First-principles data

In4AsP3 (P-43m), Ni at an interstitial site, an ordered alloy by DD-RSH-CAM (remark: a lower state may be missing; a further charge may be stable; this method missed its lab check) => maximum stable charge state 2 e, lowest value of q among the stable charge states 0.00 e
GaAlSb2 (P-4m2), Mg-for-Ga substitution, an ordered alloy by HSE06 hybrid DFT (remark: not checked against measurements) => maximum stable charge state 0.00 e, lowest value of q among the stable charge states -1 e
MgZn3Se4 (P-43m), Si-for-Se substitution, an ordered alloy by r²SCAN with HSE06 band edges (remark: a further charge may be stable) => maximum stable charge state 4 e
InAl3As4 (P-43m), Fe-for-Al substitution, an ordered alloy by HSE06 hybrid DFT (remark: this method missed its lab check) => maximum stable charge state 0.00 e, lowest value of q among the stable charge states -1 e
rhombohedral LaAlO3 (R-3c), Pd on La's site by r²SCAN with HSE06 band edges => maximum stable charge state 1 e, lowest value of q among the stable charge states -3 e
α-GeSe (Pnma), Bi on Ge's site by HSE06 hybrid DFT (remark: this method missed its lab check) => maximum stable charge state 1 e, lowest value of q among the stable charge states -1 e
ordered inverse spinel zinc orthostannate (P4_122), Cu at an interstitial site by HSE06 hybrid DFT (remark: a lower state may be missing; this method missed its lab check) => maximum stable charge state 2 e, lowest value of q among the stable charge states 0.00 e
wurtzite cadmium(II) sulfide, Er-for-Cd substitution by HSE06 hybrid DFT (remark: this method missed its lab check) => maximum stable charge state 1 e, lowest value of q among the stable charge states 0.00 e
Zn4SeS3 (P-43m), Li-for-Zn substitution, an ordered alloy by DD-RSH-CAM (remark: a lower state may be missing; a further charge may be stable; this method missed its lab check) => maximum stable charge state 1 e, lowest value of q among the stable charge states -1 e
2H-molybdenum diselenide, Co-for-Mo substitution by HSE06 hybrid DFT (remark: a charge may not be stable; this method missed its lab check) => maximum stable charge state 1 e
corundum-type gallia, Mn at an interstitial site by DD-RSH-CAM (remark: a lower state may be missing; a charge may not be stable; the carriers may be the host's own; a further charge may be stable; this method missed its lab check) => maximum stable charge state 7 e
B-niobia, Ce-for-Nb substitution by DD-RSH-CAM (remark: a further charge may be stable; not checked against measurements) => maximum stable charge state 3 e, lowest value of q among the stable charge states -2 e
alpha-molybdenum ditelluride, K-for-Mo substitution by HSE06 hybrid DFT (remark: a further charge may be stable) => maximum stable charge state 0.00 e
luzonite Ga3AlAs4 (P-43m), Te on As's site, an ordered alloy by r²SCAN with HSE06 band edges (remark: this method missed its lab check) => maximum stable charge state 1 e, lowest value of q among the stable charge states 0.00 e
galena (PbS) (Fm-3m), interstitial O by r²SCAN+rVV10 with HSE06 band edges (remark: a further charge may be stable; a lower state may be missing; this method missed its lab check) => maximum stable charge state 0.00 e, lowest value of q among the stable charge states -2 e
Al8SbAs7 (F-43m), interstitial Mg, an ordered alloy by r²SCAN with HSE06 band edges (remark: a lower state may be missing; a further charge may be stable) => maximum stable charge state 2 e